First-principles data

* GaCuHf4 (101) [P4/mcc], 8.1 Å film: r²SCAN calculated band gap 0.00 eV
* GaNi2Sc (110) [Fm-3m], 4.2 Å film: HSE12s calculated band gap 0.00 eV
* Tl3Cs2Cl5 (100) [C2/m], 13.3 Å film: HSE calculated band gap 4.03 eV
* Pd2Sr3Ge4, (110) film, about 8 Å thick (on the ordered crystal's own axes), with Ni for the outermost Pd: HSE calculated band gap 0.00 eV
* Sn3Si2 [Imma]: HSE calculated band gap 0.00 eV
* Zn8AgSc3 [P3m1]: r²SCAN calculated band gap 0.00 eV
* Cu3Sc3SiGe2 (10-10) [P-62m], 16.7 Å film: LDA calculated band gap 0.00 eV
* Be6SeS5 [P31m]: sX-LDA calculated band gap 4.06 eV
* MgBaGe [Pnma]: mTASK calculated band gap 0.85 eV
* Sn3In, (0001) film, about 11 Å thick, with Pb for the outermost In: GGA-PBEsol calculated band gap 0.00 eV
* KRbZrCl4Br2 [I-4]: GGA-PBEsol calculated band gap 3.23 eV
* RbSb2Se4 [P-1]: HISS+SOC calculated band gap 1.99 eV